Si on C's site near the interface of nitrided SiO2 on the polar faces of 4H-SiC, 6.4 Å into the 4H-SiC from interface 1, the Si face, (0001), of 4H-SiC against nitrided SiO2, at a site bonded to 4 Si
functional: hybrid DFT (HSE06)
remark: one site in one model; this method missed its lab check
effective correlation energy U (charge +1): 0.49 eV

near-interface O vacancy in HfO₂/GaN(0001), depth 4.7 Å in a-HfO₂ from interface 2 with the N face (000-1) of GaN, site with 3 Hf neighbours
functional: hybrid DFT (HSE06)
remark: one site in one model; not converged with the cell's size; a lower structure may be missing; this method missed its lab check
effective correlation energy U (charge +1): -0.54 eV

Si vacancy near the interface of nitrided SiO2 on Si(110), d = 2.7 Å into Si from interface 1, 4 bonded Si neighbours
functional: hybrid DFT (HSE06)
remark: one site in one model; a nearby site is lower; a lower state of another sort isn't counted; the defect moves or rebonds away from this site; includes a wider rearrangement of the stack; its rebonding leaves an atom further out short of a bond; not converged with the cell's size; this method missed its lab check
effective correlation energy U (charge +1): 0.42 eV
effective correlation energy U (charge 0): 0.98 eV

oxygen interstitial close to the amorphous Al₂O₃/amorphous InGaZn₄O₇ interface, 4.3 Å into the amorphous InGaZn4O7 from interface 1, bonded to 1 Ga + 1 In + 2 Zn at charge 0, bonded to 2 Al + 1 In + 1 Zn at charge -2
functional: HISS
remark: one site in one model; includes a wider rearrangement of the stack; the defect moves or rebonds away from this site; not converged with the cell's size; its depth differs with its charge; the same calculation in HSE06 missed its lab check
effective correlation energy U (charge -1): -1.77 eV

oxygen interstitial defect in a-In-Zn-O, In/Zn = 2/1, site where the 0 charge state forms a peroxide anion, each O coordinated to two In, at 2.21 and 2.37 Å for one O and 2.18 and 2.18 Å for the other
functional: DD-PBE0
remark: a learned potential made the glass; not checked against measurements, and a related check on crystals missed; a single hole may be bound too weakly; one site in one model; includes a lasting rearrangement of the glass
effective correlation energy U: -1.58 eV

hydrogen interstitial (H_i) in the vicinity of the monolayer MoS₂/a-Al₂O₃ interface, interface 2, 0.4 Å deep in monolayer MoS₂, binds 1 O when in charge state +1 and 1 Al when in charge state -1
functional: HISS
remark: one site in one model; not converged with the cell's size; its depth differs with its charge; the same calculation in HSE06 missed its lab check
effective correlation energy U (charge 0): -2.83 eV

interstitial O in the near-interface region of the Al₂SiO₅/GaN(0001) system, 0.0 Å into the amorphous Al2SiO5 from interface 2, the N face, (000-1), of GaN against Al2SiO5, bonded to 1 Al + 3 Ga at charge +2, bonded to 1 Ga + 2 Si at charge -2
functional: HISS
remark: one site in one model; the same calculation in HSE06 missed its lab check
effective correlation energy U (charge -1): -0.69 eV

V_O near the GeO₂/Ge(001) interface, d = 0.4 Å from interface 1 into a-GeO₂, local coordination 2 × Ge
functional: DFT (r2SCAN)
remark: one site in one model; the same calculation in HSE06 missed its lab check
effective correlation energy U (charge 0): 1.26 eV
effective correlation energy U (charge -1): -0.28 eV